Computed values

## reaction 3 MoO2Cl2(g) → Mo(s) + 2 MoOCl3(g) + 2 O2(g)
ωB97M(2) with measured sublimation enthalpies results
remark: the same calculation in ωB97M-V missed its lab check
enthalpy change of the reaction at 298 K: 9.83 eV

## reaction Ru(acac)3(g) + 6 Al(CH3CH(CH2)CH3)3(g) → RuAl6(s) + Hacac(g) + 2 CH3CHCHC(CH3)O(g) + 18 CH3C(CH2)CH3(g) + 11/2 H2(g) + 2 H2O(g), Hacac: acetylacetone (enol), acac: acetylacetonate
ωB97M(2) with measured sublimation enthalpies and rev-vdW-DF2's formation energy of the solid results
remark: the same calculation in ωB97M-V missed its lab check
enthalpy change of the reaction at 298 K: 9.22 eV

## the reaction Ru(CH2CHCH2)2(cod)(g) + 3/2 CH3OH(g) → Ru(s) + 14/3 CH3CHCH2(g) + 3/2 CO(g), cod: 1,5-cyclooctadiene
CCSD(T) with measured sublimation enthalpies results
enthalpy change of the reaction at 298 K: 0.20 eV

## reaction Ir(CH2CHCHCH2)Cp(g) + N2H4(g) → Ir(s) + 9/2 C2H2(g) + 3 H2(g) + N2(g)
ωB97M-V with measured sublimation enthalpies results
remark: this method missed its lab check
enthalpy change of the reaction at 298 K: 7.49 eV

## the reaction Rh(acac)(CO)2(g) → Rh(s) + 3/2 C2H2(g) + 4 CO(g) + 2 H2(g), acac: acetylacetonate
ωB97M(2) with measured sublimation enthalpies results
remark: the same calculation in ωB97M-V missed its lab check
enthalpy change of the reaction at 298 K: 6.01 eV

## the reaction NbBr5(g) + 13/12 Si3H8(g) → NbSi2(s) + 5/4 SiBr4(g) + 13/3 H2(g)
ωB97M(2) with measured sublimation enthalpies and rev-vdW-DF2's formation energy of the solid results
remark: the same calculation in ωB97M-V missed its lab check
enthalpy change of the reaction at 298 K: -3.29 eV

## reaction CoCp(CO)2(g) + 2/3 Si3H8(g) → CoSi2(s) + 5/2 C2H2(g) + 2 CO(g) + 8/3 H2(g)
ωB97M(2) with measured sublimation enthalpies and rev-vdW-DF2's formation energy of the solid results
remark: the same calculation in ωB97M-V missed its lab check
enthalpy change of the reaction at 298 K: 5.63 eV

## reaction TaCl5(g) + 9 SiH3Cl(g) → TaSi2(s) + 7 SiH2Cl2(g) + 13/2 H2(g)
CCSD(T) with measured sublimation enthalpies and rev-vdW-DF2's formation energy of the solid results
enthalpy change of the reaction at 298 K: -2.81 eV